Calculated properties

DD-RSH-CAM run on CdI2-type hafnium(IV) sulfide, Pb replacing Hf (Pb(Hf)) (remark: a lower state may be missing; a charge may not be stable) finished: no-phonon line energy for hole trapping by the defect in charge state -1 = 1.04 eV, relaxation energy for hole capture in charge state -1 = 0.39 eV, ⟨ħω⟩ (h⁺ capture, initial q = -1) = 32 meV, lower bound on the HR factor for hole capture at charge -1 = 12.0, classical activation barrier to radiationless hole capture at a centre of charge -1 = 0.28 eV, peak emission energy Eem for hole capture at charge -1 (if radiative) = 0.65 eV
DD-RSH-CAM run on IGZO (#160), Na replacing Ga (Na(Ga)) finished: ZPL position for electron capture by a center of charge 0 = 2.68 eV, reorganization energy for electron capture by the q = 0 defect = 1.15 eV, avg. phonon energy (e⁻ capture at q = 0) = 49 meV, lower bound on the Huang–Rhys factor S for electron capture in charge state 0 = 23.7, classical activation energy for non-radiative electron capture by a centre of charge 0 = 0.51 eV, vertical emission energy for radiative electron capture by the 0 state = 1.53 eV
r²SCAN with HSE06 band edges run on hafnium zirconate (#65), Pd replacing Hf (Pd(Hf)) (remark: a charge may not be stable) finished: ZPL position for electron capture by a center of charge -1 = 2.73 eV, reorganization energy for electron capture by the q = -1 defect = 1.26 eV, avg. phonon energy (e⁻ capture at q = -1) = 71 meV, lower bound on the Huang–Rhys factor S for electron capture in charge state -1 = 17.6, classical activation energy for non-radiative electron capture by a centre of charge -1 = 0.43 eV, emission FWHM at 300 K for electron capture in charge state -1 = 0.75 eV
DD-RSH-CAM run on CuAu-I GaAlAs2, Re replacing Ga (Re(Ga)), an ordered alloy finished: ZPL position for electron capture by a center of charge +1 = 1.43 eV, reorganization energy for electron capture by the q = +1 defect = 0.08 eV, vertical emission energy for radiative electron capture by the +1 state = 1.34 eV, emission FWHM at 300 K for electron capture in charge state +1 = 0.15 eV
DD-RSH-CAM run on 2H-molybdenum(IV) selenide, Co replacing Mo (Co(Mo)) (remark: this method missed its lab check on levels) finished: no-phonon line energy for hole trapping by the defect in charge state -2 = 0.87 eV, relaxation energy for hole capture in charge state -2 = 0.03 eV, peak emission energy Eem for hole capture at charge -2 (if radiative) = 0.83 eV, PL band width W(300 K) for hole capture by the -2 state = 0.09 eV
DD-RSH-CAM run on InAlP2 (#115), Pb replacing In (Pb(In)) (remark: this method missed its lab check on levels) finished: no-phonon line energy for hole trapping by the defect in charge state 0 = 1.63 eV, relaxation energy for hole capture in charge state 0 = 0.25 eV, ⟨ħω⟩ (h⁺ capture, initial q = 0) = 37 meV, lower bound on the HR factor for hole capture at charge 0 = 6.8, classical activation barrier to radiationless hole capture at a centre of charge 0 = 1.87 eV, peak emission energy Eem for hole capture at charge 0 (if radiative) = 1.37 eV
DD-RSH-CAM run on zircon-type hafnium(IV) silicate, Mn replacing Si (Mn(Si)) (remark: this method missed its lab check on levels) finished: no-phonon line energy for hole trapping by the defect in charge state -2 = 5.11 eV, relaxation energy for hole capture in charge state -2 = 1.51 eV, ⟨ħω⟩ (h⁺ capture, initial q = -2) = 87 meV, lower bound on the HR factor for hole capture at charge -2 = 17.4, classical activation barrier to radiationless hole capture at a centre of charge -2 = 2.13 eV, peak emission energy Eem for hole capture at charge -2 (if radiative) = 3.60 eV
r²SCAN with HSE06 band edges run on InAl3P4 (P-43m), Rh on In's site, an ordered alloy finished: no-phonon line energy for hole trapping by the defect in charge state -1 = 1.32 eV, relaxation energy for hole capture in charge state -1 = 0.20 eV, ⟨ħω⟩ (h⁺ capture, initial q = -1) = 35 meV, lower bound on the HR factor for hole capture at charge -1 = 5.8, classical activation barrier to radiationless hole capture at a centre of charge -1 = 1.53 eV, PL band width W(300 K) for hole capture by the -1 state = 0.26 eV